Simulation summary

When Mg on Cu's site next to Na on Cu's site in Cu2O (space group Pn-3m) (charge +1) is calculated with DFT (r2SCAN), the Bader charge of one Cu atom 4.3 Å from the defect center is 0.56 e, the Bader charge of one Cu atom 4.7 Å from the defect center is 0.46 e, the average partial charge from Bader analysis of 2 copper atoms 5.3 Å away from the defect center is 0.56 e, the average partial charge from Bader analysis of 2 copper atoms 5.8 Å away from the defect center is 0.55 e and the Bader charge of one Cu atom 6.5 Å from the defect center is 0.56 e.
When a surface Cu atom (bonded to 8 Cu, and to Si of the adsorbate; level with the adsorbate-free surface's top heavy atom) beside reacted SiH3(NiPr2) (split into C6H16NSi (on Cu) and H (on Cu)) on pristine copper (100) substrate (surface coverage 0.99 nm⁻²) is calculated with r2SCAN on r2SCAN+rVV10 geometries (remark: other products may be lower), the Q_Bader of Cu (ground state) is -0.04 e and the Bader charge on Cu in the core-hole state, including the charge of the hole is 0.45 e.